Calculated properties

formula  space group  system  functional  remark  specific surface energy [J m⁻²]
HfTa2MoC4  C2/m  (010) surface, 6.3 Å film  r2SCAN meta-GGA  -  3.25
Mg2La3Pt2AuIn  Amm2  (010) surface, 13.2 Å film  HSE06 hybrid DFT  doubtful: it includes the strain energy of another functional's geometry  1.14
SrGaAlS₄(100)  P4/nbm  11.0 Å slab  DFT (PBEsol)  -  0.29
Co₃Zn(10-10)  R-3m  6.5 Å slab  HSE06 hybrid DFT  doubtful: it includes the strain energy of another functional's geometry  1.67
Ti₅NiGa₄(110)  P4/mmm  7.8 Å slab  MACE-MPA-0 (machine-learned potential)  -  1.56
InSeO3F  P-1  (001) surface, 13.1 Å film  DFT (PBEsol)  -  0.28
ScTaCo₂Bi₂(110)  Pmn2₁  7.7 Å slab  DFT (PBEsol)  -  1.84
TiNi₂Cu(001)  Pmmn  4.4 Å slab  r2SCAN meta-GGA  -  2.18
CdZn2S2Se  R3m  (11-20) surface, 5.9 Å film  HSE06 hybrid DFT  -  0.32
RbAuTe  P63/mmc  (11-20) surface, 9.4 Å film  WC  doubtful: it includes the strain energy of another functional's geometry  0.25
Ga₃PAs₂(100)  C2  5.9 Å slab  r2SCAN meta-GGA  -  0.85
Mn₂Zr₂CGe₂(100)  I4/mmm  5.7 Å slab  MACE-MPA-0 (machine-learned potential)  -  1.61
FePd₂Cu(110)  P4/mmm  5.8 Å slab  DFT (PBEsol)  -  1.97
Sc₄SnBiN₂(11-20)  P-6m2  6.6 Å slab  r2SCAN+D3(BJ)  -  1.50
SrAgCrTe₃(001)  P2₁/m  9.4 Å slab  PET-OMat-S (machine-learned potential)  -  0.30
Pb₂CdSeTe₂(11-20)  P3m1  8.7 Å slab  MS1  doubtful: it includes the strain energy of another functional's geometry  0.16